* CuAl2 (θ phase) (211) twin boundary with Si on Cu sites, substituting on the most compressed Cu site, one solute atom per 0.74 nm²: r²SCAN (remark: not checked against measurements) E_seg relative to a substitutional site in bulk CuAl2 (negative if bound) 0.07 eV